Calculated properties

[r2SCAN] cubic HfAuAl [F-43m]: max. polar LO freq. = 262 1/cm
[r2SCAN] zircon-type holmium arsenate: isochoric specific heat capacity (298 K) = 0.361 J/(g K)
[HSE06 + spin-orbit coupling] monoclinic strontium metaborate [P21/c], electrons: thermoelectric power at 900 K and a carrier density of 1e+18 cm⁻³ = -693 uV/K, thermoelectric power at 900 K and a carrier density of 1e+19 cm⁻³ = -496 uV/K, thermoelectric power at 900 K and a carrier density of 1e+20 cm⁻³ = -306 uV/K, thermoelectric power at 900 K and a carrier density of 1e+21 cm⁻³ = -146 uV/K
[r²SCAN + spin-orbit coupling] orthorhombic YCuHfS4 [Imma] (remark: The undoped crystal's own electrons and holes change the coefficient by 10 μV/K or more up to 10¹⁹ per cm³ at 600 K and up to 10²⁰ at 900 K, and the second set's often at heavier doping and lower temperature too. Those values, of which some even have their sign reversed, hang on the gap, and on giving electrons and holes the same relaxation time. r2SCAN usually makes a gap too narrow. HSE06 gives these bands a gap of 0.99 eV): Seebeck coefficient along c at zero doping and T = 300 K = -242 uV/K, Seebeck coefficient along c at zero doping and T = 600 K = -109 uV/K, Seebeck coefficient along c at zero doping and T = 900 K = -61 uV/K
[r2SCAN] AgScV2O7 [C2]: Kurtz–Perry effective second-harmonic generation coefficient d_KP = 4.66 pm/V, maximum second-order NLO coefficient d for co-polarized fundamental and SH waves = 6.65 pm/V, Miller's rule coefficient Δ = 0.101 pm/V
[r²SCAN+rVV10] Mg2P2Se6 [C2/m]: lattice vibrational free energy at 50 K = 38 meV per atom, lattice vibrational free energy at 100 K = 34 meV per atom, lattice vibrational free energy at 200 K = 15 meV per atom, lattice vibrational free energy at 298 K = -13 meV per atom, lattice vibrational free energy at 600 K = -141 meV per atom, lattice vibrational free energy at 1000 K = -370 meV per atom
[r2SCAN] L21 Pd2HfAl: average on-site harmonic force constant for palladium = 61 N/m, average on-site harmonic force constant for hafnium = 167 N/m, average on-site harmonic force constant for aluminum = 91 N/m
[HSE06 + spin-orbit coupling] tetragonal Al2BiSb [I-42d]: intrinsic Seebeck coefficient at 600 K = -446 uV/K, intrinsic Seebeck coefficient at 900 K = -272 uV/K
[r²SCAN+rVV10 and r²SCAN] tetragonal Cu4HfTe4 [I-42m]: wavenumber of the most intense infrared band = 217 1/cm, absolute infrared intensity of the most intense band = 151 km/mol, combined IR intensity of all vibrational modes = 276 km/mol, max. polar LO freq. = 221 1/cm
[r²SCAN+rVV10] monoclinic K3GaS3 [P21/c]: average on-site harmonic force constant for potassium = 33 N/m, average on-site harmonic force constant for gallium = 188 N/m, average on-site harmonic force constant for sulfur = 100 N/m
[r2SCAN] NaCuPO4 [P212121]: average on-site harmonic force constant for sodium = 45 N/m, average on-site harmonic force constant for copper = 209 N/m, average on-site harmonic force constant for phosphorus = 970 N/m, average on-site harmonic force constant for oxygen = 329 N/m
[r2SCAN] trigonal K2Al2Sb2O7 [P-3m1]: energy above hull (E_hull) = 0.0 meV per atom, cohesive energy (E_coh) = 4.94 eV/atom, volumetric mass density = 3.64 g/cc, spin-orbit-corrected formation energy per atom = -2.333 eV/atom